At the PET-OMat-S (machine-learned potential) level, the (110) surface plane of rock-salt lithium chloride (slab thickness = 10.7 Å) shows a specific surface energy of 0.30 J m-2.